Computed values

Within r2SCAN+rVV10, monoclinic Sn4Se3SC4N4F4 (space group Pm) is found to have a shortest F–neighbor distance in the first coordination shell of 2.210 angstrom and a largest F–ligand distance in the first coordination shell of 2.553 angstrom.